Computed values

| Crystal | Symmetry | Method | Remark | ΔH_f [eV per atom] |
|---|---|---|---|---|
| Ni3Y2PCl | No. 160 | DFT (PBEsol) | - | -0.68 |
| kappa-Fe3AlC | Pm-3m | r2SCAN meta-GGA | - | -0.01 |
| Sn3SrBa2O9 | No. 164 | DFT (PBE) | - | -2.17 |
| Al6Ru3Ti | No. 38 | DFT (PBE) | doubtful: it includes the strain energy of another functional's geometry | -0.53 |